At the r²SCAN+rVV10 level, rhombohedral CsLuCl$_{2}$Br$_{2}$ (R3m, #160) (remark: doubtful) shows an electron effective mass m* of 1.76 m0.

At the revM06 level, trigonal In$_{4}$Al$_{2}$NAs$_{5}$ (P3m1, #156) (at 3 GPa) shows a calculated lowest direct bandgap of 1.339 eV.

At the PBEsol level, tetragonal CuAuAgIn (I$\bar{4}$m2, #119) (at 6 GPa) shows an average DOS within approximately ±0.4 eV of the Fermi level of 0.241 states/eV per atom.

According to HSE06, vacancy-ordered double perovskite Rb$_{2}$SeBr$_{6}$ (Fm$\bar{3}$m, #225) has a calculated lowest direct bandgap of 2.911 eV and a hole conductivity effective mass (directional harmonic mean) of 1.845 m0.

At the PBEsol level, tetragonal Sr$_{4}$PbTe$_{5}$ (I4/mmm, #139) shows an electron effective mass m* of 0.17 m0.

At the PBEsol level, a two-dimensional crystal of CoI$_{2}$ (on the lattice of CdI2) shows an E$_{vac}$ − E$_{F}$ of 5.66 eV.

At the HSE12s level, tetragonal Cs$_{2}$ScI$_{5}$ (P4/mmm, #123) shows a calculated lowest direct bandgap of 3.229 eV.

According to HSE06@PBE, cubic Cs$_{2}$AgLaCl$_{6}$ (Fm$\bar{3}$m, #225) has a calculated lowest direct bandgap of 5.747 eV.